Calculated properties

Crystal & Symmetry & System & Method & Distance between the Au-Au neighbours that the load stretches most (at 8.3% shear strain) [Å] & Distance between the Au-Au neighbours that the load stretches most (at 9.4% shear strain) [Å] & Distance between the Au-Au neighbours that the load stretches most (at 10.5% shear strain) [Å] & Distance between the Au-Au neighbours that the load stretches most (at 14% shear strain) [Å] \\
\hline
cubic Au (gold) & Fm-3m & under (111)[1-10] shear, all other stress components relaxed & r2SCAN meta-GGA & 3.044 & 3.066 & 3.090 & 3.166 \\